When a Zr_Ti center in TiTaTe4 (space group P-3m1) (1 out of 4) is calculated with TPSS, the DOS near E_F (about ±0.4 eV) is 0.537 states/eV per atom. We ran HSE03 on a two-dimensional crystal of Hf3SnS4Se2Te2 (remark: doubtful: the step to a band edge, which was taken from another method's bands, may not hold here) and found that its calculated bandgap energy is 0.00 eV. We ran MACE-MPA-0 (machine-learned potential) on ScCu2InO4 (space group P-3m1) and found that its C44 is 15.24 GPa, its Voigt-Reuss-Hill Poisson ratio ν_VRH is 0.366, its polycrystalline longitudinal sound velocity is 5.684 km/s, its polycrystalline transverse sound velocity is 2.611 km/s and its Θ_D (elastic) is 365.8 K. When a Zn_Li center in Li6CoCl8 (space group I4/mmm) (1 out of 12) is calculated with GGA-PBEsol (remark: doubtful), the DOS near E_F (about ±0.4 eV) is 0.172 states/eV per atom and the spin polarization around the Fermi energy is -99.90 %.